{"compound": "a-InGaZnO₄ (cooling rate 270 K/ps)", "system": "Ga atom (bonded to 4 O; 3.24 Å from the defect) at interstitial H (charge -1; as H on metal; nearest metals Ga at 1.6 Å, Ga at 2.3 Å, In at 2.5 Å, Ga at 3.0 Å and Ga at 3.2 Å)", "method": "LAK on r2SCAN geometries", "remark": "such values missed their lab check; a learned potential made the glass; usually not the lowest form at this charge", "C_Q(⁷¹Ga) [MHz]": -15.8}
{"compound": "bare Co(0001) slab", "system": "surface Co atom (bonded to 9 Co, and to 2 C of the adsorbate; 0.1 Å above the adsorbate-free surface's top heavy atom; one of 2 alike) beside reacted thiophene (rearranged), surface concentration Γ = 1.19 nm⁻²", "method": "RPBE ΔSCF on r2SCAN+rVV10 geometries", "remark": "its lab check passed, but had no case like this; its calibration, in a metal, may not carry over; other products may be lower; about the mean of a spin-split line", "Fermi-referenced Co 2p3/2 XPS binding energy calibrated to a single measured peak [eV]": 778.27}
{"compound": "zinc-blende GaSb", "space_group": "No. 216", "system": "Ni in an interstitial position, optimal growth conditions for doping, Ni at -0.53 eV on a chemical-potential scale where the pure element is 0", "method": "r2SCAN+rVV10 with HSE06 band edges", "remark": "an unsure finite-size correction; a lower state may be missing; the defect may not keep this charge in a larger cell; not checked against measurements", "energy of formation for net charge +3 with the electron chemical potential at the VBM [eV]": 2.75, "energy of formation for net charge +1 with the electron chemical potential at the VBM [eV]": 2.03}
{"compound": "P on Se's site in free-standing monolayer PdSe2 (pentagonal)", "method": "r2SCAN+rVV10+SOC", "remark": "such values missed their lab check", "trap level Et − Ev (0/+1) [eV]": -0.07, "trap depth Ec − Et (0/+1) [eV]": 1.68, "charge-state transition energy E(+1/0) on the absolute vacuum scale [eV]": -5.68, "trap level Et − Ev (-1/0) [eV]": 1.23, "trap depth Ec − Et (-1/0) [eV]": 0.37, "charge-state transition energy E(0/-1) on the absolute vacuum scale [eV]": -4.37}
{"compound": "Ru(0001) (clean surface)", "system": "inhibitor layer of butylsilane (bound by SiH3(nBu) → SiC4H10* + H2), 1.57 nm² surface unit cell", "method": "r2SCAN+rVV10", "remark": "this method missed its lab check on layers' densities and losses; some protons have moved", "reaction energy per molecule for raising the grafting density from 5.1 to 5.7 nm⁻² [eV]": -1.49, "reaction energy per molecule for raising the grafting density from 5.7 to 6.3 nm⁻² [eV]": -1.90}
{"compound": "amorphous SiO2 with 4.1 OH per nm²", "system": "reaction Ru(C6H6)(chd) → Ru(C6H6)* + chd (Ru(C6H6)(chd) = (benzene)(1,3-cyclohexadiene)ruthenium) at a full inhibitor layer of acetic acid (bound by AcOH + OH* → C2H3O2* + H2O; 3.4 per nm²), less one molecule per cell,, 1.45 nm² cell", "method": "HSE06-D3(BJ)//r2SCAN+rVV10", "remark": "not checked against measurements; one patch of a glass that a learned potential made; the slab has a lower form", "reaction energy from the separated reactants to the separated products [eV]": 1.59}
{"compound": "InSb", "space_group": "No. 216", "system": "[110] tensile deformation with full transverse and shear relaxation", "method": "r2SCAN meta-GGA", "transverse strain along [001] at 15% tensile strain [%]": -8.9, "transverse strain along [001] at 17.5% tensile strain [%]": -10.7, "transverse strain along [001] at 20% tensile strain [%]": -12.9, "transverse strain along [001] at 22.5% tensile strain [%]": -15.7, "transverse strain along [001] at 23.8% tensile strain [%]": -17.2, "transverse strain along [001] at 25% tensile strain [%]": -19.7}
{"compound": "Ni_3/θ-TaN(0001) with 1 ML NH occupying the next N sites", "method": "DFT (PBEsol)", "remark": "an idealized termination; the same calculation in r2SCAN+rVV10 missed its lab check; reactions weren't searched for, so a lower one may exist", "energy of a surface-bond-breaking form relative to the ground-state intact form [eV]": -0.91}
{"compound": "fluorinated beta-Ga₂O₃(010), 11.6 F/nm²", "system": "ligand transfer F* + AlCl2(CH3) → Cl* + AlFCl(CH3), which hands Cl to a top Ga atom (originally bonded to 3 F and 2 O), surface unit cell of 1.37 nm²", "method": "r2SCAN+rVV10", "remark": "not checked against measurements; the surface is metastable, as it has a lower form", "energy of adsorption before the reaction step (negative if bound) [eV]": -2.62, "reaction energy from the separated reactants to the separated products [eV]": -0.63, "E(adsorbed products) − E(separated reactants) [eV]": -2.68, "E_des of the gaseous product [eV]": 2.05}
{"compound": "RhAl", "space_group": "No. 221", "system": "free-standing (111) slab, 1.8 nm thick,, 21 atomic layers thick, Al-terminated top and bottom, current in the [101̄] direction at 300 K", "method": "RPBE on rescaled r2SCAN geometries", "remark": "not checked against measurements", "width-normalised ballistic conductance for a chemical potential shift of -0.2 eV [G₀/nm]": 9.73, "width-normalised ballistic conductance for a chemical potential shift of -0.1 eV [G₀/nm]": 10.4, "width-normalised ballistic conductance for a chemical potential shift of +0.1 eV [G₀/nm]": 10.1, "width-normalised ballistic conductance for a chemical potential shift of +0.2 eV [G₀/nm]": 8.97}
{"compound": "monoclinic ZrO₂(010) slab contacted on both sides by TiN(001), with a surplus of 5.5 O atoms nm⁻²", "system": "N atom (bonded to 6 Ti at 2.10 to 2.20 Å; 2.9 Å from the defect's centre; 4.3 Å into the electrode from the electrode's outer plane) at O on N's site (4.3 Å into the electrode from the electrode's outer plane) in a stack", "method": "LAK ΔSCF on r2SCAN geometries", "remark": "atoms' shifts narrowly missed their lab check; one small model of the interface", "XPS binding energy of N 1s with respect to the Fermi level, calibrated to a single experimental line [eV]": 397.07, "N 1s binding energy shift with respect to the average peak position within the electrode without the defect [eV]": -0.05}
{"compound": "gas-phase ligand-exchange reaction ZnCl₂ + Si₂H₆ → ZnHCl + SiH₃SiH₂Cl", "method": "transition-state theory with Eckart tunneling on ωB97M-V//ωB97X-D3(BJ)", "remark": "not checked against measurements", "log10 of the high-pressure-limit rate constant (cm³ molecule⁻¹ s⁻¹) at 100 °C": -26.5, "log10 of the high-pressure-limit rate constant (cm³ molecule⁻¹ s⁻¹) at 200 °C": -23.7, "log10 of the high-pressure-limit rate constant (cm³ molecule⁻¹ s⁻¹) at 300 °C": -21.9, "log10 of the high-pressure-limit rate constant (cm³ molecule⁻¹ s⁻¹) at 400 °C": -20.6}
{"compound": "wurtzite AlN with As replacing N at the 180° domain wall on (101̄0)", "system": "IDB* (zigzag) domain wall, total defect charge q = 0, one per 93 Å² of wall area", "method": "LDA on r2SCAN+rVV10 geometries", "remark": "not checked against measurements", "energy of attraction between the defect and the domain wall (negative if they repel) [eV]": 0.034, "absolute difference in defect energy between the two domains [eV]": 0.000}
{"compound": "layered hexagonal (held flat) AlN with compensating vacancies on 2.08% of the cation sites and compensating vacancies on 2.08% of the N sites", "system": "unstrained Al₄₇N₄₇ supercell", "method": "r2SCAN meta-GGA", "cell length a [angstrom]": 3.302, "lattice constant c [angstrom]": 4.137}
{"compound": "gas-phase reaction Ti(OiPr)4 + SiH4 → TiH(OiPr)3 + SiH3(OiPr)", "method": "transition-state theory on PBE0-D3(BJ)", "remark": "not checked against measurements; the saddle lies below the separated products; a lower saddle may have been missed", "log10 k_eff (s⁻¹) per molecule at 100 Pa co-reactant pressure and 200 °C": -3.9, "log10 k_eff (s⁻¹) per molecule at 100 Pa co-reactant pressure and 300 °C": -2.9, "log10 k_eff (s⁻¹) per molecule at 100 Pa co-reactant pressure and 400 °C": -2.2}
{"compound": "an adlayer of atomic Br on Si-terminated C49-TiSi2(021) (axes a < c < b)", "system": "1.36 nm² cell", "method": "rev-vdW-DF2", "remark": "the surface itself rearranges; may be far too high, as forms that rebuild the surface were set aside", "φ (coverage 10.3 nm⁻²) [eV]": 5.13, "average Bader charge per adsorbate at a coverage of 10.3 nm⁻² [e]": -0.57}
{"compound": "Σ25 (710)[001] symmetric tilt grain boundary in fcc Cu", "method": "r2SCAN meta-GGA", "remark": "this method missed its lab check; a lower structure may exist", "GB energy [J/m²]": 0.835, "excess volume divided by interface area, δV [angstrom]": 0.14}
{"compound": "amorphous Ga-Zn mixed oxide with a molar Ga-to-Zn ratio of 1:1", "system": "O atom (neighbours Ga at 1.85 Å (which has 4 O), Ga at 1.86 Å (3 O), Zn at 2.00 Å (5 O); 3.38 Å from the defect) at an O vacancy (charge +1; the missing O was bonded to 2 Ga and 2 Zn; nearest metals Zn at 1.9 Å, Ga at 2.0 Å, Ga at 2.5 Å, Zn at 2.6 Å and Zn at 3.1 Å)", "method": "HSE06 on r2SCAN geometries", "remark": "a learned potential made the glass; this form is never the stable one in HSE06", "s-projected atomic spin population (PAW sphere) [electrons]": 0.003, "p spin population ρp inside the atom's PAW sphere [electrons]": 0.048}
{"compound": "wurtzite AlN with 20.8% Sc on the cation sublattice", "system": "fully relaxed, single Al₃₈Sc₁₀N₄₈ SQS, single domain", "method": "r2SCAN meta-GGA", "piezoelectric modulus d33 [pm/V]": 11.0, "piezoelectric modulus d31 [pm/V]": -4.2, "piezoelectric modulus d15 [pm/V]": -2.6, "d33,f piezo coefficient of a clamped thin film (c-axis direction) [pm/V]": 7.24}
{"compound": "bare TiN(100)", "system": "reaction [C4H4N]* + Ru(EtCp)2 → EtCp* + [C4H4N]Ru(EtCp)* (Ru(EtCp)2 = bis(ethylcyclopentadienyl)ruthenium) at a full inhibitor layer of pyrrole (bound by pyrrole → C4H4N* + ½ H2; 3.9 per nm²), 1.78 nm² cell, gas at 10 Pa", "method": "transition-state theory on r2SCAN+rVV10", "remark": "not checked against measurements; from a constrained structure, not a true saddle; the constraint may raise the top; with estimated vibrations", "Arrhenius activation energy referenced to the adsorbed state at 250 °C [eV]": 2.40, "log10 of the attempt frequency for reaction from the adsorbed state in s⁻¹ at 250 °C": 13.5, "common logarithm of the forward reaction rate coefficient (per second, from the adsorbed state) at 250 °C": -9.7, "log10 of the backward rate constant (s⁻¹) at 250 °C": 8.3, "log10 of the one-way (forward) rate per site in s⁻¹ at 250 °C, with no reverse reaction": -20.0}
{"compound": "gas-phase ligand-exchange reaction IrF₆ + Al(C₂H₅)₃ → Ir(C₂H₅)F₅ + Al(C₂H₅)₂F", "method": "transition-state theory with Eckart tunneling on ωB97M-V//ωB97X-D3(BJ)", "remark": "not checked against measurements; in ωB97M-V at 300 °C it's limited by collisions, so only an upper bound; overstated, as the saddle lies below the reactants; the pair may be trapped as a complex; strong spin-orbit coupling is left out", "log10 of the high-pressure-limit rate constant (cm³ molecule⁻¹ s⁻¹) at 100 °C": -9.6, "log10 of the high-pressure-limit rate constant (cm³ molecule⁻¹ s⁻¹) at 200 °C": -9.6, "log10 of the high-pressure-limit rate constant (cm³ molecule⁻¹ s⁻¹) at 300 °C": -9.5, "log10 of the high-pressure-limit rate constant (cm³ molecule⁻¹ s⁻¹) at 400 °C": -9.5}
{"compound": "free-standing (010) slab of polar orthorhombic (Pca21) HfO₂ with 6 cation layers", "system": "polar along c, each face carrying 1 × 2 Cl in place of 1 O per 26 Å²", "method": "r2SCAN+rVV10", "remark": "not checked against measurements", "in-plane surface stress τ in the direction of the 5.04 Å cell vector (positive in tension) [N/m]": -4.44, "tension-positive surface stress at right angles to the cell's 5.04 Å side [N/m]": -1.71, "absolute value of the shear surface stress τxy with x parallel to the 5.04 Å lattice vector [N/m]": 1.85}
{"compound": "COH* → OH* + C* on O/Rh(111) (O precoverage = 6.0 nm⁻²)", "system": "1.01 nm² surface supercell", "method": "RPBE//rev-vdW-DF2", "remark": "not checked against measurements", "reaction energy relative to isolated adsorbed species, without coadsorbate interactions [eV]": 1.30}
{"compound": "the reaction CH3CH2C* → CH3CHC* + H* on Si-terminated PtSi(011) (axes b < a < c)", "method": "harmonic transition-state theory on r2SCAN+rVV10//rev-vdW-DF2", "remark": "the same calculation in rev-vdW-DF2 missed its lab check on barriers; the surface itself rearranges", "200 °C forward rate constant, log10(k/s⁻¹)": 5.2, "300 °C forward rate constant, log10(k/s⁻¹)": 6.5, "400 °C forward rate constant, log10(k/s⁻¹)": 7.5, "log10 of the reverse reaction rate per site in s⁻¹ at unit coverages and 300 °C": 2.4}